Computed values

[PET-MAD-S 1.6 (machine-learned potential)] Al₃PAs₂ in Cc, No. 9, (010) facet, thickness t = 6.0 Å: surface energy σ = 0.95 J m⁻²
[HSE06@PBE] anatase-type ZrO₂, (001) facet, thickness t = 16.2 Å: theoretical bandgap = 5.04 eV [experimental value: bulk ZrO2 (phase not stated): band gap = 5.8 eV (indirect)]
[r²SCAN] NbAlN₂ in P3̄m1, No. 164, (112̄0) facet, thickness t = 5.8 Å: EA = 3.47 eV
[GGA-PBE] Be₄SeS₃ in P4̄3m, No. 215: theoretical bandgap = 2.66 eV